Calculated properties

We ran DFT-r2SCAN on interstitial lithium at the 30° Shockley partial with an silicon core in CSi (space group F-43m, #216) (Burgers vector 1/6⟨112⟩, line along ⟨110⟩, glide plane (111), core structure: glide set, with its core atoms paired along the line, one defect per 12.3 Å of line) and found that its distance between Li and its closest neighboring atom at the core, charge +1 is 2.03 Å, its Löwdin charge on Li at the dislocation core in charge state +1 is 0.79 e, its lowest-energy site to core center distance (q = +1) is 0.6 Å and its percentage excess in Voronoi volume, in the pristine core, at its preferred site in charge state +1 is 5.5 %.